According to r²SCAN+rVV10, trigonal SnNbSe4 in P-3m1 has a calculated band gap of 0.00 eV.
According to r2SCAN meta-GGA, hexagonal Sn4Li9 in P6_3/mmc has a calculated band gap of 0.00 eV.